Calculated properties

AgSbSeS (F-43m)
functional: r2SCAN meta-GGA
net magnetization: 0.00 μB/atom

Cs3AuTe2 (C2/c)
functional: r²SCAN+rVV10
mean atomic volume: 46.7 Å^3/atom

LuCuSeS (P2₁/m)
functional: r²SCAN+D4, averaged at 300 K
average hole effective mass: 0.87 m_e

Li₂HgSiTe₄ (I4̄2m)
functional: HSE06 hybrid DFT
computed Eg: 1.62 eV

RaPb₂Cl₆ (P321)
functional: HSE06 hybrid DFT
computed direct band gap: 4.12 eV

AgSnCl3 (R3c)
functional: r²SCAN, of the electrons alone, at long wavelengths
linear birefringence: 0.096
refractive index (RI): 2.032

Tl₂I₃Br (P2₁/m)
functional: r²SCAN+rVV10
remark: without LO-TO splitting
top zone-centre optical mode: 156 cm-1

Rb₃RhH₆ (P3̄m1)
functional: r2SCAN meta-GGA
net magnetization: 0.00 μB/atom

Na₇Zn₃Cl₁₃ (P6₃)
functional: r2SCAN meta-GGA
ΔEf: -1.78 eV/atom

PbSnF6 (R-3)
functional: r2SCAN meta-GGA
computed Eg: 5.73 eV

Ba₂Tl₃Ga (Cm)
functional: r2SCAN meta-GGA
net magnetization: 0.00 μB/atom

TlBa₂BiS₄ (C2/m)
functional: r²SCAN+rVV10
ρ_calc: 5.57 g/cm³
E_compound − E_competing phases: -1 meV atom⁻¹
cohesive energy: 4.19 eV/atom